Simulation summary

LAK on r2SCAN geometries predicts that a Zn atom (neighbours O at 1.86, 1.87 and 2.05 Å; nearest metal Ga at 2.89 Å; 2.34 Å from the defect) at an O vacancy (charge +1; the missing O was bonded to 1 In, 1 Ga and 2 Zn; nearest metals In at 1.7 Å, Ga at 2.0 Å, Zn at 2.3 Å, Zn at 2.6 Å and Ga at 3.5 Å) in melt-quenched amorphous InGaZnO4 (quench rate 3 K/ps) (remark: not checked against measurements; a learned potential made the glass; the isotropic part lacks core polarization; this form is never the stable one in HSE06) has a contact hyperfine coupling to the Zn-67 nucleus of -5.7 MHz, a smallest-magnitude principal value of the ⁶⁷Zn hyperfine tensor of -3.3 MHz, a zinc-67 principal hyperfine parameter A of intermediate magnitude of -6.3 MHz and a zinc-67 principal hyperfine parameter A of largest magnitude of -7.5 MHz.
r²SCAN predicts that a Zn atom (neighbours O at 1.93, 1.98, 1.99 and 2.04 Å; nearest metal Zn at 3.17 Å; 2.86 Å from the defect) at interstitial H (charge 0; as H on metal; nearest metals Zn at 1.7 Å, Zn at 2.4 Å, Ga at 2.6 Å, Zn at 2.9 Å and Ga at 3.0 Å) in amorphous Ga-Zn mixed oxide with a molar Ga-to-Zn ratio of 1:1 (remark: a learned potential made the glass; the isotropic part lacks core polarization; this form is never the stable one in HSE06) has a contact hyperfine coupling to the Zn-67 nucleus of -4.0 MHz, a smallest-magnitude principal value of the ⁶⁷Zn hyperfine tensor of -3.8 MHz, a zinc-67 principal hyperfine parameter A of intermediate magnitude of -4.1 MHz and a zinc-67 principal hyperfine parameter A of largest magnitude of -4.1 MHz.
LAK on r2SCAN geometries predicts that a Zn atom (neighbours O at 1.92, 1.97, 2.05 and 2.08 Å; nearest metal Zn at 2.87 Å; 4.37 Å from the defect) at an O vacancy (charge +1; the missing O was bonded to 4 Zn; nearest metals Zn at 2.0 Å, Zn at 2.0 Å, Zn at 2.1 Å, Zn at 2.2 Å and Zn at 2.8 Å) in amorphous Ga-Zn mixed oxide with a molar Ga-to-Zn ratio of 1:5 (remark: not checked against measurements; a learned potential made the glass; it may ionize in a larger cell; the isotropic part lacks core polarization; this form is never the stable one in HSE06) has a contact hyperfine coupling to the Zn-67 nucleus of 24.2 MHz, a smallest-magnitude principal value of the ⁶⁷Zn hyperfine tensor of 23.7 MHz, a zinc-67 principal hyperfine parameter A of intermediate magnitude of 23.9 MHz and a zinc-67 principal hyperfine parameter A of largest magnitude of 25.1 MHz.
HSE06 on r2SCAN geometries gives a Zn atom (neighbours O at 1.96, 1.98, 1.99 and 2.20 Å; nearest metal Zn at 2.87 Å; 1.9 Å from the defect) at an O vacancy (charge +1; the missing O was bonded to 1 Ga and 2 Zn; nearest metals Ga at 1.7 Å, Zn at 1.9 Å, Zn at 2.3 Å, Ga at 3.0 Å and Ga at 3.5 Å) in amorphous Ga-Zn mixed oxide with a molar Ga-to-Zn ratio of 1:2 (remark: not checked against measurements; a learned potential made the glass; the isotropic part lacks core polarization; this form is never the stable one in HSE06) a contact hyperfine coupling to the Zn-67 nucleus of 94.0 MHz, a smallest-magnitude principal value of the ⁶⁷Zn hyperfine tensor of 87.0 MHz, a zinc-67 principal hyperfine parameter A of intermediate magnitude of 90.0 MHz and a zinc-67 principal hyperfine parameter A of largest magnitude of 106 MHz.